Compound; Symmetry; Case; Functional; Remark; Result
Mo(acac)3* ⟶ Mo(CH3C(O)CC(CH3)O)(acac)2* + H* over Mo(110) at a precoverage of 24.0 B nm⁻²; -; 1.75 nm² cell, acac: acetylacetonate; rev-vdW-DF2; the search may have missed a lower arrangement of the layer; "C-H separation at the saddle point for the dissociating bond 1.57 Å; absolute value of the transition-state imaginary frequency, frozen slab 1315 cm^-1; net Bader charge of the adsorbate at the transition state -1.22 e; ZPE correction to the forward barrier -0.19 eV"
hydroxylated α-Al2O3(0001) (15.3 bridging OH/nm²); -; Ti atom (bonded to 4 O, and to O of the surface) of intact adsorbed Ti(OMe)4, surface coverage 0.73 nm⁻²; r2SCAN on r2SCAN+rVV10 geometries; -; ground-state q_Bader(Ti) 2.27 e
Ag; Fm-3m, No. 225; freestanding 1.19 nm (111) film, 5 atomic layers thick, top surface covered by an ordered fluorine overlayer at 6.9 atoms nm⁻²; r2SCAN; -; density of states at the Fermi energy per conductor atom 0.270 states/(eV atom)
substitutional Ni on the Si site 4.5 Å below the Mo/Si-terminated (110) surface of tetragonal MoSi2; -; -; rev-vdW-DF2; -; "Ni height above the topmost atoms of the clean surface -4.56 Å; off-site displacement of Ni 0.08 Å; shortest Ni–Si distance 2.46 Å; shortest Ni–Mo distance 2.66 Å; AIM atomic charge q_Ni -0.31 e; maximum displacement of the host atoms 0.14 Å"
dissociative step O2* → 2 O* on the Ru(10-15) slab precovered to 1.2 dmbd nm⁻²; -; 1.69 nm² cell, dmbd: 2,3-dimethylbutadiene; rev-vdW-DF2; "not checked against measurements; an adsorbed state may be short-lived; it may split as it lands"; ΔE_rxn (species adsorbed separately) -3.68 eV
monoclinic HfO2; P21/c, No. 14; As_O center, threefold-coordinated O site, charge state +5, As relaxed off-site into an interstitial–vacancy-like configuration, free-carrier scattering neglected, directionally averaged; r2SCAN + T-matrix and Boltzmann transport; "this method missed its lab check on dopants that give free carriers; the defect's scattering is probably a little low; the host's anharmonic force constants fit less well than usual"; "defect concentration for a 10% reduction in lattice thermal conductivity at 300 K 1.5e+19 per cm³; defect concentration for a 50% reduction in lattice thermal conductivity at 300 K 2.3e+20 per cm³"
2H-MoS2; -; Vac_Mo–O_S center, 2H polytype, at the measured lattice, charge -2, C1 symmetry, local vibrational mode: the only one found about its light atoms; RPBE; the structure may be metastable in r2SCAN; wave number within the harmonic approximation 588 cm^-1
CuAu-I ordered In0.5Ga0.5As; -; Sn_In–C_As center, In and Ga in alternate (001) planes (the real alloy is mostly random), charge 0, Cs symmetry, local vibrational mode: the 2nd highest of 3; PBEsol at r2SCAN's lattice; -; vibrational wavenumber in the harmonic approximation using a cell with 64 sites and a single k point 522 cm^-1
bare TiN(100) surface; -; ordered monolayer of the phosphonic acid C12H24F3O3P (R-PO(OH)2 → RPO3H* + ½ H2, R = 12,12,12-trifluorododecyl), packing density 3.2 molecules/nm², 2 per supercell; rev-vdW-DF2; not checked against measurements; "average reaction energy per adsorbate (uncoated surface and gas as reference, negative = favourable) -3.94 eV; monolayer formation energy per unit area from the uncoated surface and the gas (negative if favourable) -12.6 eV/nm²; work function of the bare surface 3.18 eV"
oxygen vacancy close to the interface between amorphous Al2O3 and (-201) β-Ga2O3; -; 3.3 Å into the β-Ga2O3 from interface 1, at a site bonded to 3 Ga, Fermi level at the VBM of β-Ga2O3, against O2 molecules; HISS; "one site in one model; not checked against measurements"; "defect formation energy in charge state +2 -2.38 eV; defect formation energy in charge state +1 1.53 eV; defect formation energy in charge state 0 5.13 eV"
a-In-Ga-O (cation ratio In:Ga = 1:5); -; O atom (bonded to 3 Ga at 1.80 to 2.10 Å), non-defective cell, melt-quench realization 4; HSE06 on r2SCAN geometries; "such values missed their lab check; a learned potential made the glass; the sign means little, as η is near 1"; ¹⁷O NMR quadrupolar coupling parameter C_Q 4.99 MHz
C dangling bond with three Si neighbors and an added F atom near the 4H-SiC(0001)/Al2O3 interface; -; 1.0 Å deep in 4H-SiC, interface 2, C-face (000-1) 4H-SiC/Al2O3; HISS; "one site in one model; the site was built around H, so may be tight; a lower structure may be missing; involves a charge that breaks a bond of the interface's own; not checked against measurements"; energy cost of removing the bound F as a free atom with EF at mid-gap of 4H-SiC 5.09 eV
ZrC; Fm-3m, No. 225; tensile axis ∥ [111], all other σij = 0; PBEsol; past the first instability in r2SCAN; "true tensile stress at 32.5% strain 77.7 GPa; true tensile stress at 35% strain 78.3 GPa; true tensile stress at 37.5% strain 77.5 GPa; true tensile stress at 40% strain 74.7 GPa"
reaction in which HF, acting with the H3O⁺ cation, splits the Zr–O bond of Zr(OH)3–OSi(OH)3 (a cluster model of zirconium silicate) in water; -; with 3 extra waters treated explicitly, 1 mol L⁻¹ preassembled etchant, metal first coordinates the incoming group; LC-ωPBE-D3(BJ)/SMD//B3LYP-D4; "this method missed its lab check; includes the metal's uptake of water; the metal may hold too few waters; forms with a further bridge, which can be much lower, were left out"; "ΔG(TS2, 3 H transfers) vs. separated reactants at 25 °C -82.2 kJ mol⁻¹; free energy of the third transition state (Zr-O bond breaking) with respect to the isolated reactants at 25 °C -56.4 kJ mol⁻¹"
a single Sb adatom on Rh(100); -; -; transition-state theory on RPBE with r2SCAN+rVV10's prefactor; "the same calculation in r2SCAN+rVV10 missed its lab check on barriers; the prefactor is assumed, and may be tenfold off"; "site-exchange rate per path with a top-layer atom, 25 °C 1.3e-12 s⁻¹; site-exchange rate per path with a top-layer atom, 100 °C 1e-07 s⁻¹; site-exchange rate per path with a top-layer atom, 250 °C 0.038 s⁻¹; site-exchange rate per path with a top-layer atom, 400 °C 46 s⁻¹"
bare RuO2(110) surface; -; ordered monolayer of the carboxylic acid C9H18O2 (R-COOH → RCOO* + H*, R = octyl, H* on a surface anion); rev-vdW-DF2; "this kind of calculation missed its lab check; r2SCAN+rVV10's magnetism here may be an artefact; at one density or more, not every molecule is bonded to the surface; at one density or more, protons moved, so the layer isn't quite the equation's product; at one density or more, without spin, though the layer may be magnetic"; packing density with the lowest energy per molecule among 2.55, 3.4 and 5.1 2.55 molecules/nm²
aqueous cleavage of the Ge-Ge bond of Ge(OH)3-GeH3 (a cluster model of germanium) by acid hydrolysis with H3O⁺; -; 3 extra explicit H2O, [etchant] = 1 M, associative pathway; ωB97M-V/C-PCM//B3LYP-D4; "this method missed its lab check; probably too high, as the hydronium must stay beside the bond"; "Gibbs free energy of association of the separated reactants into the reactant complex at 25 °C 14.7 kJ mol⁻¹; free energy of TS1 (Ge–O formation with H transfer) relative to the isolated reactants at 25 °C 37.8 kJ mol⁻¹; free energy of intermediate 1 (adduct) at 25 °C with respect to the separated reactants 40.7 kJ mol⁻¹; relative Gibbs energy of TS2 at 25 °C (Ge-Ge bond cleavage and 2 H transfers, separated reactants = 0) 229.6 kJ mol⁻¹; Gibbs free energy of the second intermediate (bond cleaved, new group on the central atom) relative to the separated reactants at 25 °C 235.2 kJ mol⁻¹; G(product complex) − G(separated reactants) at 25 °C 51.7 kJ mol⁻¹"
FE Hf0.5Zr0.5O2 (orthorhombic, Pca21, (001) orientation) contacted on both sides by HfN(001) electrodes shorted together; -; thickness 8 cation planes, ordered alloy, rock-salt HfN strained to the film's in-plane lattice, abrupt single-domain, P relative to the cubic fluorite reference, cation planes counted from the interface P points away from; r2SCAN+rVV10; "not checked against measurements; the film became distorted at an interface"; "Fermi-level density of states of cation layer 1 0.031 per eV per cation; Fermi-level density of states of cation layer 2 0.0015 per eV per cation; Fermi-level density of states of cation layer 3 0.00011 per eV per cation; Fermi-level density of states of cation layer 4 1.5e-05 per eV per cation; Fermi-level density of states of cation layer 5 7.6e-05 per eV per cation; Fermi-level density of states of cation layer 6 0.0012 per eV per cation"
H/Si(100)-(2×1) with one H at each end of every dimer; -; reaction Si-H* + TaF5 → Si-TaF4* + HF (ligand exchange on a hydrogen-ended surface), A_cell = 1.18 nm²; transition-state theory on HSE06-D3(BJ)//r2SCAN+rVV10; not checked against measurements; "decadic logarithm of the rate of passage over the barrier (s⁻¹ per empty site) starting from gas at 1 Torr and 100 °C -12.8; decadic logarithm of the rate of passage over the barrier (s⁻¹ per empty site) starting from gas at 1 Torr and 200 °C -9.8; decadic logarithm of the rate of passage over the barrier (s⁻¹ per empty site) starting from gas at 1 Torr and 300 °C -7.8; decadic logarithm of the rate of passage over the barrier (s⁻¹ per empty site) starting from gas at 1 Torr and 400 °C -6.3; log10(kf/s⁻¹) at 100 °C starting from the adsorbed pre-reaction complex -9.0; log10(kf/s⁻¹) at 200 °C starting from the adsorbed pre-reaction complex -4.3"
reaction Ir(EtCp)(CO)2* → Ir(EtCp)(CO)* + CO* on Ir(111) precovered with 1.9 (EtCp) per nm²; -; slab cell with a surface area of 1.61 nm²; optB88-vdW//rev-vdW-DF2; "the same calculation in rev-vdW-DF2 missed its lab check on clean surfaces' barriers; it binds differently on the clean surface"; coverage-induced shift of the transition-state energy from its clean-surface value, both relative to the gas phase 0.76 eV
aqueous conversion of [Zr(C7H3NO4)(OH)2(H2O)2] (pentagonal bipyramidal, singlet, ligand bound by 2 carboxyl O and 1 ring N) to [Zr(C7H3NO4)(OH)2(H2O)3] (dodecahedral, singlet, ligand bound by 2 carboxyl O and 1 ring N); -; "balanced by liquid water; ligand, in any protonation state: dipicolinate"; ωB97M-V/SMD//B3LYP-D4 with 12 explicit outer waters and a learned potential's vibrations; "not checked against measurements; unsure by about 10 kJ/mol"; ΔG° at 25 °C 3.0 kJ mol⁻¹
Sc,W-codoped polar orthorhombic Hf0.5Zr0.5O2 (Pca2₁) with 12.5% Sc and 6.25% W on the cation sites; -; relaxed lattice parameters and positions (zero stress), one Hf13Zr13Sc4W2O64 SQS, no configurational averaging; r2SCAN; not checked against measurements; mean electronic dielectric constant 4.96
BAs:Sn (F-43m, [Sn] = 1.1×10²¹ cm⁻³, 3.12% of the B sublattice); -; periodically repeated neutral dopants, lattice constants fixed at the undoped r2SCAN values; r2SCAN; not checked against measurements; SOC-induced change in EF − E_CBM (undoped host, rigid-band approximation, same electron concentration) 0.000 eV
o-Hf0.5Zr0.5O2(100) on a-SiO2; -; "O atom (bonded to 1 O at 1.45 Å, 1 Al at 1.98 Å and 1 Zr at 2.07 Å; bonded to the added Al; 1.6 Å into the orthorhombic Hf0.5Zr0.5O2 from the interface) at an O vacancy with 2 Al in place of Hf and Zr beside it (charge +2; 1.2 Å into the orthorhombic Hf0.5Zr0.5O2 from the interface) in a stack"; HSE06; "one small model of the interface; the alloy is an ordered stand-in"; ground-state intrinsic atomic orbital charge q_IAO of O -0.40 e